LaCm3Co8 (P-4m2); DFT (r2SCAN); D_calc 11.61 g/cm3; energy above the lowest-energy combination of other phases 51 meV per atom; E_coh 4.43 eV per atom; DOS at the Fermi level 0.62 per eV per atom
Ti5Ga3O (P63/mcm); DFT (r2SCAN); D_calc 5.94 g/cm3; energy above the lowest-energy combination of other phases -16 meV per atom; E_coh 4.93 eV per atom; DOS at the Fermi level 0.52 per eV per atom
MoAuN (P-3, No. 147); DFT (r2SCAN); D_calc 13.16 g/cm3; energy above the lowest-energy combination of other phases 29 meV per atom; E_coh 4.95 eV per atom; DOS at the Fermi level 0.26 per eV per atom
CrSrSi (P4/nmm, No. 129); DFT (r2SCAN); D_calc 4.00 g/cm3; E_coh 3.60 eV per atom; DOS at the Fermi level 0.516 per eV per atom
InCuGe2P4 (Pc, No. 7); r²SCAN+rVV10; D_calc 4.56 g/cm3; energy above the lowest-energy combination of other phases 10 meV per atom; E_coh 3.82 eV per atom
NiSr3O5 (I4/mmm, No. 139); r²SCAN+U; D_calc 4.38 g/cm3; energy above the lowest-energy combination of other phases 215 meV per atom
BiOS (P2_1/m, No. 11), spin-unpolarized; r²SCAN+rVV10; D_calc 7.26 g/cm3; E_coh 3.80 eV per atom
α-Cu2BaS2; r²SCAN+rVV10; D_calc 5.76 g/cm3; energy above the lowest-energy combination of other phases -9 meV per atom; E_coh 4.47 eV per atom